{"compound": "3C-SiC", "space_group": "F-43m", "system": "Cr on Si's site, 3C polytype, charge 0, spin 1, about Td symmetry, nucleus: Si with 4 C at 1.89 Å, 5.34 Å from the atom with the most spin, mean of 12 alike", "method": "r2SCAN on HSE06 geometries", "remark": "the isotropic part lacks core polarization", "isotropic ²⁹Si hyperfine coupling a [MHz]": -0.53, "axial ²⁹Si hyperfine coupling b (A∥ = a + 2b) [MHz]": -0.09}
{"compound": "diamond cubic Si", "space_group": "Fd-3m", "system": "Cl on Si's site, charge 0, spin 1/2, about C1 symmetry, nucleus: Si with 3 Si at 2.31 Å, 4.35 Å from the atom with the most spin", "method": "HSE", "remark": "may be spin-contaminated; rough, as it's sensitive to the k-mesh; the isotropic part lacks core polarization", "isotropic ²⁹Si hyperfine coupling a [MHz]": 111, "axial ²⁹Si hyperfine coupling b (A∥ = a + 2b) [MHz]": 44.6}